Q: What does LAK on r2SCAN geometries give for a Ga atom (bonded to 4 O at 1.84 to 1.89 Å) (the lower in coupling of 2 such) in In-Ga-O in the amorphous phase (In:Ga at. ratio 1:1) (defect-free, quenched sample 4) (remark: such values missed their lab check; a learned potential made the glass)?
A: The quadrupole coupling C_Q of ⁷¹Ga is -19.3 MHz.

Task: estimate the HSE06 on r2SCAN geometries result for a Ga atom (bonded to 4 O; 2.60 Å from the defect) at an O vacancy (charge +2; the missing O was bonded to 3 Ga; nearest metals Ga at 2.4 Å, Ga at 2.5 Å, Ga at 2.6 Å, Ga at 3.5 Å and Ga at 3.5 Å) in amorphous-phase Ga$_2$O$_3$ (remark: such values missed their lab check; a learned potential made the glass; includes a lasting rearrangement of the glass).
Answer: quadrupole coupling C_Q of ⁷¹Ga 15.6 MHz

Task: estimate the LAK on r2SCAN geometries result for a Ga atom (bonded to 5 O; 3.93 Å from the defect) at an O vacancy (charge +2; the missing O was bonded to 2 In and 1 Ga; nearest metals In at 2.4 Å, In at 2.5 Å, Ga at 2.9 Å, Ga at 3.0 Å and Zn at 3.1 Å) in low-density a-InGaZnO$_4$ (ρ = 5.53 g/cm³) (remark: such values missed their lab check; a learned potential made the glass).
Answer: quadrupole coupling C_Q of ⁷¹Ga 20.1 MHz

Q: What does r2SCAN meta-GGA give for a Ga atom (bonded to 5 O; 3.65 Å from the defect) at interstitial H (charge +1; as a hydroxyl; nearest metals Zn at 2.3 Å, Zn at 2.5 Å, In at 2.7 Å, Ga at 2.9 Å and Ga at 3.0 Å) in amorphous mixed oxide of indium, gallium and zinc in the atomic proportions 2:2:1 (remark: such values missed their lab check; a learned potential made the glass; includes a lasting rearrangement of the glass)?
A: The quadrupole coupling C_Q of ⁷¹Ga is -10.7 MHz and the field-gradient asymmetry η is 0.39.

Task: estimate the HSE06 on r2SCAN geometries result for a Ga atom (bonded to 4 O; to 5 O without the defect; 2.22 Å from the defect) at an O vacancy (charge +2; the missing O was bonded to 2 In and 1 Ga; nearest metals Ga at 2.2 Å, In at 2.5 Å, In at 2.6 Å, Ga at 3.1 Å and In at 3.4 Å) in amorphous mixed oxide of indium, gallium and zinc in the atomic proportions 1:4:1 (remark: such values missed their lab check; a learned potential made the glass).
Answer: quadrupole coupling C_Q of ⁷¹Ga -7.9 MHz

Q: What does HSE06 on r2SCAN geometries give for a Ga atom (bonded to 5 O at 1.86 to 2.09 Å) in amorphous mixed oxide of indium, gallium and zinc in the atomic proportions 1:3:2 (defect-free, quenched sample 5) (remark: such values missed their lab check; a learned potential made the glass)?
A: The quadrupole coupling C_Q of ⁷¹Ga is 13.7 MHz.

Task: estimate the LAK on r2SCAN geometries result for a Ga atom (bonded to 4 O; to 5 O without the defect; 2.19 Å from the defect) at an O vacancy (charge 0; the missing O was bonded to 2 In and 2 Ga; nearest metals Ga at 1.8 Å, In at 1.8 Å, Ga at 2.2 Å, In at 2.8 Å and Ga at 3.5 Å) in In-Ga-O in the amorphous phase (In:Ga at. ratio 1:2) (remark: such values missed their lab check; a learned potential made the glass; includes a lasting rearrangement of the glass; the sign means little, as η is near 1).
Answer: quadrupole coupling C_Q of ⁷¹Ga 14.3 MHz

Task: estimate the HSE06 on r2SCAN geometries result for a Ga atom (bonded to 4 O; 3.61 Å from the defect) at an O vacancy (charge +2; the missing O was bonded to 2 In and 1 Ga; nearest metals Ga at 2.0 Å, In at 2.0 Å, In at 2.9 Å, In at 3.4 Å and Ga at 3.5 Å) in amorphous mixed oxide of indium, gallium and zinc in the atomic proportions 1:2:1 (remark: such values missed their lab check; a learned potential made the glass; includes a lasting rearrangement of the glass).
Answer: quadrupole coupling C_Q of ⁷¹Ga 17.5 MHz

Q: What does r2SCAN meta-GGA give for a Ga atom (bonded to 5 O at 1.85 to 2.00 Å) in amorphous mixed oxide of indium, gallium and zinc in the atomic proportions 3:2:1 (defect-free, quenched sample 2) (remark: such values missed their lab check; a learned potential made the glass)?
A: The quadrupole coupling C_Q of ⁷¹Ga is 17.7 MHz and the field-gradient asymmetry η is 0.62.

Q: What does HSE06 on r2SCAN geometries give for a Ga atom (bonded to 4 O; 3.52 Å from the defect) at interstitial H (charge +1; as a hydroxyl; nearest metals Ga at 2.3 Å, In at 2.4 Å, Ga at 2.5 Å, Ga at 2.8 Å and In at 3.0 Å) in amorphous mixed oxide of indium, gallium and zinc in the atomic proportions 2:1:1 (remark: such values missed their lab check; a learned potential made the glass)?
A: The quadrupole coupling C_Q of ⁷¹Ga is -21.0 MHz.

Q: What does r2SCAN meta-GGA give for a Ga atom (bonded to 4 O at 1.83 to 1.89 Å) (the 3rd highest in coupling of 3 such) in amorphous In-Ga oxide (In:Ga = 1:5) (defect-free, quenched sample 1) (remark: such values missed their lab check; a learned potential made the glass)?
A: The quadrupole coupling C_Q of ⁷¹Ga is -12.7 MHz and the field-gradient asymmetry η is 0.56.

Task: estimate the LAK on r2SCAN geometries result for a Ga atom (bonded to 5 O at 1.82 to 2.09 Å) in amorphous mixed oxide of indium, gallium and zinc in the atomic proportions 1:3:6 (defect-free, quenched sample 2) (remark: such values missed their lab check; a learned potential made the glass).
Answer: quadrupole coupling C_Q of ⁷¹Ga -22.8 MHz